Calculated properties

ZrTe4 (P4/mcc) was studied in HSE06 hybrid DFT (remark: without scattering by electrons; metallic, and in good metals electrons carry most of the heat; the lattice part leaves out scattering by electrons, so may be too high), where its electronic thermal conductivity by Wiedemann Franz at 300 K (r2SCAN) equals 8.10 W/(m K), its lattice thermal conductivity along a at 300 K by the Boltzmann equation in HSE06 equals 3.71 W/(m K), its lattice thermal conductivity along b at 300 K by the Boltzmann equation in HSE06 equals 3.71 W/(m K), its lattice thermal conductivity along c at 300 K by the Boltzmann equation in HSE06 equals 6.19 W/(m K), its mean lattice thermal conductivity with one isotope of each element at 300 K by the Boltzmann equation in HSE06 equals 4.62 W/(m K) and its lattice thermal conductivity in its best direction at 300 K by the Boltzmann equation in HSE06 equals 6.19 W/(m K). Within r2SCAN meta-GGA, Hf2AlN MAX phase (P63/mmc) (remark: without scattering by electrons; metallic, and in good metals electrons carry most of the heat; the lattice part leaves out scattering by electrons, so may be too high) is found to have an electronic thermal conductivity by Wiedemann Franz at 300 K of 40.00 W/(m K), a lattice thermal conductivity along a at 300 K by the Boltzmann equation in r2SCAN of 28.05 W/(m K), a lattice thermal conductivity along b at 300 K by the Boltzmann equation in r2SCAN of 28.05 W/(m K), a lattice thermal conductivity along c at 300 K by the Boltzmann equation in r2SCAN of 16.17 W/(m K), a mean lattice thermal conductivity with one isotope of each element at 300 K by the Boltzmann equation in r2SCAN of 25.06 W/(m K) and a lattice thermal conductivity in r2SCAN at 300 K in the best direction of 28.05 W/(m K). orthorhombic Sc₂SiS (Cmcm) was studied in r2SCAN+rVV10 (remark: without scattering by electrons; metallic, and in good metals electrons carry most of the heat; the lattice part leaves out scattering by electrons, so may be too high), where its electronic thermal conductivity by Wiedemann Franz at 300 K (r2SCAN) equals 19.00 W/(m K), its lattice thermal conductivity along a at 300 K by the Boltzmann equation in r2SCAN equals 21.07 W/(m K), its lattice thermal conductivity along b at 300 K by the Boltzmann equation in r2SCAN equals 11.06 W/(m K), its lattice thermal conductivity along c at 300 K by the Boltzmann equation in r2SCAN equals 22.45 W/(m K), its mean lattice thermal conductivity with one isotope of each element at 300 K by the Boltzmann equation in r2SCAN equals 18.40 W/(m K) and its lattice thermal conductivity in its best direction at 300 K by the Boltzmann equation in r2SCAN equals 22.45 W/(m K). Within HSE06 hybrid DFT, orthorhombic La₂GaP (Cmcm) (remark: without scattering by electrons; metallic, and in good metals electrons carry most of the heat; the lattice part leaves out scattering by electrons, so may be too high) is found to have an electronic thermal conductivity by Wiedemann Franz at 300 K (r2SCAN) of 8.30 W/(m K), a lattice thermal conductivity along a at 300 K by the Boltzmann equation in HSE06 of 4.43 W/(m K), a lattice thermal conductivity along b at 300 K by the Boltzmann equation in HSE06 of 2.23 W/(m K), a lattice thermal conductivity along c at 300 K by the Boltzmann equation in HSE06 of 5.17 W/(m K), a mean lattice thermal conductivity with one isotope of each element at 300 K by the Boltzmann equation in HSE06 of 3.95 W/(m K) and a lattice thermal conductivity in its best direction at 300 K by the Boltzmann equation in HSE06 of 5.17 W/(m K). Within HSE06 hybrid DFT, Sc2SiTe (R-3m) (remark: without scattering by electrons; metallic, and in good metals electrons carry most of the heat; the lattice part leaves out scattering by electrons, so may be too high) is found to have an electronic thermal conductivity by Wiedemann Franz at 300 K (r2SCAN) of 34.00 W/(m K), a lattice thermal conductivity along a at 300 K by the Boltzmann equation in HSE06 of 8.41 W/(m K), a lattice thermal conductivity along b at 300 K by the Boltzmann equation in HSE06 of 8.41 W/(m K), a lattice thermal conductivity along c at 300 K by the Boltzmann equation in HSE06 of 8.31 W/(m K), a mean lattice thermal conductivity with one isotope of each element at 300 K by the Boltzmann equation in HSE06 of 8.74 W/(m K) and a lattice thermal conductivity in its best direction at 300 K by the Boltzmann equation in HSE06 of 8.41 W/(m K). hexagonal Sc₃GeN₂ (P6₃/mmc) was studied in Boltzmann equation in r2SCAN (remark: without scattering by electrons; metallic, and in good metals electrons carry most of the heat; the lattice part leaves out scattering by electrons, so may be too high), where its electronic thermal conductivity by Wiedemann Franz at 300 K (r2SCAN) equals 22.00 W/(m K), its ratio of the best direction's lattice thermal conductivity to the worst's at 300 K by the Boltzmann equation in r2SCAN equals 1.48, its lattice thermal conductivity in r2SCAN at 300 K in the worst direction equals 5.98 W/(m K) and its mean lattice thermal conductivity at 300 K by the Boltzmann equation in r2SCAN equals 7.90 W/(m K). orthorhombic In₃GeO₆ (Cmc2₁) was studied in Boltzmann equation in the hybrid HSE06 (remark: without scattering by electrons; metallic, and in good metals electrons carry most of the heat; the lattice part leaves out scattering by electrons, so may be too high), where its electronic thermal conductivity by Wiedemann Franz at 300 K (r2SCAN) equals 23.00 W/(m K), its ratio of the best direction's lattice thermal conductivity to the worst's at 300 K by the Boltzmann equation in HSE06 equals 1.24, its lattice thermal conductivity in its worst direction at 300 K by the Boltzmann equation in HSE06 equals 2.66 W/(m K) and its mean lattice thermal conductivity in HSE06 at 300 K equals 3 W/(m K). Within Boltzmann equation in r2SCAN, orthorhombic LiN (Immm) (remark: without scattering by electrons; metallic, and in good metals electrons carry most of the heat; the lattice part leaves out scattering by electrons, so may be too high) is found to have an electronic thermal conductivity by Wiedemann Franz at 300 K (r2SCAN) of 33.00 W/(m K), a ratio of the best direction's lattice thermal conductivity to the worst's at 300 K by the Boltzmann equation in r2SCAN of 1.48, a lattice thermal conductivity in its worst direction at 300 K by the Boltzmann equation in r2SCAN of 8.51 W/(m K) and a mean lattice thermal conductivity in r2SCAN at 300 K of 11.15 W/(m K). Within Boltzmann equation in the hybrid HSE06, cubic Ba₃Nb₄O₁₂ (Im3̄m) (remark: without scattering by electrons; metallic, and in good metals electrons carry most of the heat; the lattice part leaves out scattering by electrons, so may be too high) is found to have an electronic thermal conductivity by Wiedemann Franz at 300 K (r2SCAN) of 39.00 W/(m K), a ratio of the best direction's lattice thermal conductivity to the worst's at 300 K by the Boltzmann equation in HSE06 of 1.00, a lattice thermal conductivity in its worst direction at 300 K by the Boltzmann equation in HSE06 of 8.93 W/(m K) and a mean lattice thermal conductivity in HSE06 at 300 K of 8.93 W/(m K).